DFT results

P21/m MoTe2(001) on P-3m1 HfS2(0001)
functional: r²SCAN+rVV10 with HSE06 band edges
remark: this method failed a lab check: a barrier's change between two metals on one substrate
n-type SBH: 0.27 eV
p-type SBH: 1.58 eV

V3Si on amorphous ZrO2
functional: r²SCAN
remark: a learned potential made the glass
Φm,vac (separated metal slab): 3.751 eV
unrelaxed W_sep: 3.052 J/m^2

Si(110)–GdSi2 interface, with Se segregated at the interface
functional: r²SCAN with HSE06 band edges
remark: this method failed its lab check; 4f levels left out
n-type SBH: 0.69 eV
p-type SBH: 0.43 eV

orthorhombic GeAsSe(001) covered by hexagonal Ti2AlC(0001)
functional: r²SCAN+rVV10 with HSE06 band edges
remark: this method failed a lab check: a barrier's change between two metals on one substrate
n-type SBH: 1.22 eV
p-type SBH: 1.06 eV

Pm-3m LaAlO3(110) on Pnma CaMnO3(001)
functional: r²SCAN+rVV10 with HSE06 band edges
valence band lineup (LaAlO3 measured from CaMnO3): 0.20 eV
conduction band lineup (LaAlO3 measured from CaMnO3): 3.16 eV

tetragonal AlInAs2(100) [zincblende (110)]/tetragonal AlInP2(112) [zincblende (110)], coincidence cell 4
functional: r²SCAN+rVV10
work of separation: 1.94 J/m^2
smallest atom-to-atom distance between the two slabs: 2.37 angstrom
interfacial dipole: 0.08 eV

rhombohedral Sb(0001)/orthorhombic SiSe2(100)
functional: r²SCAN+rVV10
remark: this method failed a lab check: work of separation
work of separation: 0.15 J/m^2

P4mm BaTiO3(100) on Fm-3m Rb2O(111)
functional: r²SCAN+rVV10 with HSE06 band edges
valence band lineup (BaTiO3 measured from Rb2O): -2.62 eV
conduction band lineup (BaTiO3 measured from Rb2O): -2.09 eV

tetragonal ZnSnP2(110) covered by L21 Co2FeAl(110)
functional: r²SCAN+rVV10 with HSE06 band edges
remark: this method failed a lab check: a barrier's change between two metals on one substrate
n-type SBH: 0.56 eV
p-type SBH: 1.16 eV

film of Pt3Sn(111) on PbO(001)
functional: r²SCAN+rVV10 with HSE06 band edges
n-type SBH: 0.82 eV

single-layer MoS2/amorphous HfxTi1−xO2 (x = 0.8) interface
functional: r²SCAN
remark: a learned potential made the glass; this method failed its lab check
gate dielectric density: 7.805 g cm⁻³
ε∞ of the gate dielectric: 4.188

monoclinic Te2O5(001)/orthorhombic In4Te3(100)
functional: r²SCAN+rVV10 with HSE06 band edges
valence band lineup (Te2O5 measured from In4Te3): -2.32 eV
conduction band lineup (Te2O5 measured from In4Te3): 0.55 eV

rhombohedral KNdS2(0001)/tetragonal Ca2ZnN2(001)
functional: r²SCAN+rVV10 with HSE06 band edges
remark: 4f levels left out
valence band lineup (KNdS2 measured from Ca2ZnN2): -0.90 eV
conduction band lineup (KNdS2 measured from Ca2ZnN2): 0.58 eV

MAX-phase Ti2AlN(0001)/cubic CoSi2(111)
functional: r²SCAN+rVV10
work of separation: 4.76 J/m^2
shortest nearest-neighbour distance across the interface: 2.39 angstrom
contact potential difference Φ(Ti2AlN) − Φ(CoSi2): -0.25 eV

tetragonal LaOBr(001) covered by cubic ScAl3(100)
functional: r²SCAN+rVV10 with HSE06 band edges
remark: this method failed a lab check: a barrier's change between two metals on one substrate
n-type SBH: 0.78 eV
p-type SBH: 4.24 eV

Se in place of Ge at the interface of PdGe(001) on Ge(111), 1.2×10¹⁴ per cm²
functional: r²SCAN
remark: the reference site may not be converged; an idealized interface; this method failed its lab check
solute segregation energy ΔE_seg referenced to a bulk-like site in Ge: -2.40 eV
dopant energy at the interface relative to that in bulk PdGe: -1.36 eV
partition energy ΔE_part (PdGe − Ge): -1.05 eV